Calculations on Sc3Pd3Ge2Si [P-62m] with r²SCAN yield a resistivity times mean free path along worst axis of 19.2 ×10⁻¹⁶ Ω m². Calculations on CaAu4Al [Cmcm] with r²SCAN yield a resistivity times mean free path along worst axis of 24.9 ×10⁻¹⁶ Ω m². With r²SCAN, we obtain for BaNi12P6 [R-3m] a resistivity times mean free path along worst axis of 23.1 ×10⁻¹⁶ Ω m². With r²SCAN, we obtain for LaSc5 [R32] a resistivity times mean free path along worst axis of 25.7 ×10⁻¹⁶ Ω m² and a spin polarisation of current of 18 %. Calculations on LaPd6Al12 [R-3m] with r²SCAN yield a resistivity times mean free path along worst axis of 27.9 ×10⁻¹⁶ Ω m². Calculations on Sr2Ga5Sn [Cmcm] with r²SCAN yield a resistivity times mean free path along worst axis of 40.3 ×10⁻¹⁶ Ω m². Calculations on MgAg5Ga6 [C2/m] with r²SCAN yield a resistivity times mean free path along worst axis of 14.1 ×10⁻¹⁶ Ω m². With r²SCAN, we obtain for TaW3 [Cmmm] a resistivity times mean free path along worst axis of 12.8 ×10⁻¹⁶ Ω m². Calculations on Sn3SbTe2 [Immm] with r2SCAN+rVV10 yield a resistivity times mean free path along worst axis of 22.5 ×10⁻¹⁶ Ω m². Calculations on Ag4Au5Zn [P4/mmm] with r²SCAN yield a resistivity times mean free path along worst axis of 12.3 ×10⁻¹⁶ Ω m². With r²SCAN, we obtain for MgRh6As4 [P-6m2] a resistivity times mean free path along worst axis of 23.4 ×10⁻¹⁶ Ω m². Calculations on PdZn2Al [P4/mmm] with r²SCAN yield a resistivity times mean free path along worst axis of 10.1 ×10⁻¹⁶ Ω m². With r²SCAN, we obtain for Sr3BO5 [I4/mcm] a resistivity times mean free path along worst axis of 63.9 ×10⁻¹⁶ Ω m² and a spin polarisation of current of -100 %. With r²SCAN, we obtain for Sc2Ni6Al [P-3m1] a resistivity times mean free path along worst axis of 18.4 ×10⁻¹⁶ Ω m². With r²SCAN, we obtain for MnZn2 [I4_1/amd] a resistivity times mean free path along worst axis of 23.4 ×10⁻¹⁶ Ω m². Calculations on Ca9Sn3N2 [P-3m1] with r²SCAN yield a resistivity times mean free path along worst axis of 48.4 ×10⁻¹⁶ Ω m² and a spin polarisation of current of -19 %. With r²SCAN, we obtain for Cr2CoPt8 [C2/m] a resistivity times mean free path along worst axis of 20.9 ×10⁻¹⁶ Ω m². With r²SCAN, we obtain for Ti9C2O4 [P-3c1] a resistivity times mean free path along worst axis of 22.6 ×10⁻¹⁶ Ω m². With r2SCAN+rVV10, we obtain for Sr5Zn2Bi5 [C2/m] a resistivity times mean free path along worst axis of 302 ×10⁻¹⁶ Ω m². With r²SCAN, we obtain for TiNbCu2Sn4 [P4mm] a resistivity times mean free path along worst axis of 62.0 ×10⁻¹⁶ Ω m². With r2SCAN+rVV10, we obtain for FePtTe4 [P2/m] a resistivity times mean free path along worst axis of 48.7 ×10⁻¹⁶ Ω m². With r2SCAN+rVV10, we obtain for Fr2NaI [P4/mmm] a resistivity times mean free path along worst axis of 113 ×10⁻¹⁶ Ω m². Calculations on RhPd14Sn [Amm2] with r²SCAN yield a resistivity times mean free path along worst axis of 18.6 ×10⁻¹⁶ Ω m² and a spin polarisation of current of 14 %. With r2SCAN+rVV10, we obtain for Ba3GeCl2 [Immm] a resistivity times mean free path along worst axis of 241 ×10⁻¹⁶ Ω m². Calculations on CuInSn4 [C2/c] with r²SCAN yield a resistivity times mean free path along worst axis of 16.5 ×10⁻¹⁶ Ω m². Calculations on AgPSe [Pnma] with r²SCAN yield a resistivity times mean free path along worst axis of 439 ×10⁻¹⁶ Ω m². With r²SCAN, we obtain for Pd5Au4Al4 [I4/m] a resistivity times mean free path along worst axis of 16.3 ×10⁻¹⁶ Ω m². Calculations on CaZrZn17 [R3m] with r²SCAN yield a resistivity times mean free path along worst axis of 22.6 ×10⁻¹⁶ Ω m². With r2SCAN+rVV10, we obtain for Ag2BiCl6 [P42/mnm] a resistivity times mean free path along worst axis of 357 ×10⁻¹⁶ Ω m² and a spin polarisation of current of -95 %. With r²SCAN, we obtain for BaSrGe3 [Cmmm] a resistivity times mean free path along worst axis of 293 ×10⁻¹⁶ Ω m². Calculations on TiRu6Si5 [Cmmm] with r²SCAN yield a resistivity times mean free path along worst axis of 62.3 ×10⁻¹⁶ Ω m². With r²SCAN, we obtain for PdPt2 [I4/mmm] a resistivity times mean free path along worst axis of 4.97 ×10⁻¹⁶ Ω m² and a spin polarisation of current of -8 %.